{"formula": "CsFeGaF6 (11-20) surface", "sg": "P312", "case": "t_film = 8.1 Å", "xc": "DFT (PBEsol)", "largest atomic spin magnetic moment [μ_B]": 3.477}
{"formula": "V2Mo2Al3 (0001) surface", "sg": "R-3m", "case": "t_film = 12.3 Å", "xc": "DFT (r2SCAN)", "DOS near E_F (about ±0.2 eV) [states/eV per atom]": 0.739}
{"formula": "Ba4ZnAg2Al", "sg": "Pmm2", "xc": "DFT (PBEsol)", "remark": "doubtful: the cell and its end members may not have kept one structure", "formation energy referenced to the Pmm2 phases of Ba4Zn3Al and Ba4Ag3Al [meV/atom]": 7.638}
{"formula": "HfZrS2Se2", "sg": "P2/m", "case": "Bi substituting for Se (next to 3 Zr), 1 in 8", "xc": "r2SCAN+D3(BJ)", "remark": "doubtful", "substitution energy [eV]": 2.88}
{"formula": "Mn2Fe5Co", "sg": "P-6m2", "xc": "DFT (PBEsol)", "cell parameter a [Å]": 2.436, "c [Å]": 15.46, "ρ [g/cm3]": 9.362, "nearest-neighbor distance averaged over all atoms [Å]": 2.377, "closest atom–atom distance [Å]": 2.367}
{"formula": "Au2CuIn", "sg": "I-4m2", "case": "lead-for-indium substitution, 1 out of 9", "xc": "DFT (PBEsol)", "substitution energy [eV]": 0.95}
{"formula": "Ta5Fe (1 1 0) surface", "sg": "P4/mmm", "case": "t_film = 9.0 Å", "xc": "DFT (PBEsol)", "nearest-neighbor distance averaged over all atoms [Å]": 2.625, "film thickness measured between the outermost atomic centers [Å]": 6.765, "closest atom–atom distance [Å]": 2.431}
{"formula": "Sc3NiGa3Ge2 (10-10) surface", "sg": "P-62m", "case": "t_film = 17.2 Å", "xc": "DFT (PBEsol)", "surface energy [J/m2]": 1.16}
{"formula": "MgSeO4", "sg": "I-4", "case": "S substituting for Se, 1 in 8", "xc": "DFT (PBEsol)", "substitution energy [eV]": -3.42}
{"formula": "KScO2", "sg": "P63/mmc", "xc": "SCAN+rVV10", "calculated widest gap in the density of states around E_F [eV]": 4.265, "calculated energy gap between occupied and unoccupied states [eV]": 4.265}
{"formula": "Ba8Au2P (1 0 0) surface", "sg": "C2/m", "case": "t_film = 19.9 Å", "xc": "DFT (r2SCAN)", "DOS near E_F (about ±0.2 eV) [states/eV per atom]": 0.910}
{"formula": "Sc2ZrO", "sg": "Cmmm", "case": "(100) surface, 9.5 Å film", "xc": "DFT (LDA)", "remark": "doubtful: it includes the strain energy of another functional's geometry", "surface energy [J/m2]": 1.47}
{"formula": "Pt2NiAg", "sg": "P4/mmm", "xc": "DFT (r2SCAN)", "remark": "doubtful: it includes the strain energy of another functional's geometry", "formation energy [eV/atom]": -0.07}
{"formula": "WPd6Zn", "sg": "P4/mmm", "xc": "HSEsol", "DOS near E_F (about ±0.4 eV) [states/eV per atom]": 0.274}
{"formula": "ZnGeO3 (1 0 0) surface", "sg": "Pnma", "case": "t_film = 5.1 Å", "xc": "HSE12s", "conduction band minimum below the vacuum level [eV]": 4.08}
{"formula": "Hf6VAs2 (10-10) surface", "sg": "P-62m", "case": "t_film = 19.1 Å", "xc": "WC", "E_vac − E_F [eV]": 3.25}
{"formula": "Mg4HfZrTi2O12", "sg": "R3", "xc": "TPSS", "remark": "doubtful: it includes the strain energy of another functional's geometry", "formation energy [eV/atom]": -3.10}
{"formula": "Sr2CdAs2 (1 0 0) surface", "sg": "Cmc2_1", "case": "t_film = 8.8 Å", "xc": "SevenNet-l3i5 (machine-learned potential)", "surface energy [J/m2]": 0.71}
{"formula": "rhombohedral BaTiO3", "sg": "R3m", "case": "Br substituting for O, 1 in 21", "xc": "hybrid DFT (HSE06)", "calculated widest gap in the density of states around E_F [eV]": 3.590, "calculated energy gap between occupied and unoccupied states [eV]": 0.000, "observed": "undoped BaTiO3 (phase not stated): band gap = 3.41 eV (polycrystal, thermal gap extrapolated to 0 K from high-temperature redox enthalpies, high-temperature equilibrium conductivity)"}
{"formula": "SrCaGa2", "sg": "Amm2", "xc": "MS-PBEl", "DOS near E_F (about ±0.2 eV) [states/eV per atom]": 0.490, "average v_F [10⁵ m/s]": 5.182}
{"formula": "Ta2W", "sg": "P-3m1", "xc": "optB88-vdW", "DOS near E_F (about ±0.2 eV) [states/eV per atom]": 0.984, "average v_F [10⁵ m/s]": 4.674}
{"formula": "HfSn2S3Se3", "sg": "R3", "case": "sheet, 3 layers", "xc": "HSEsol", "remark": "doubtful", "conduction band minimum below the vacuum level [eV]": 5.50}
{"formula": "Mg4Au2Ag3", "sg": "P-3m1", "case": "Hg substituting for Ag (14-fold site), 1 in 12", "xc": "DFT (r2SCAN)", "remark": "doubtful", "DOS near E_F (about ±0.4 eV) [states/eV per atom]": 0.252}
{"formula": "CuCd2GaS4 (0 1 0) surface", "sg": "Cm", "case": "t_film = 3.9 Å", "xc": "DFT (r2SCAN)", "calculated direct band gap [eV]": 1.829}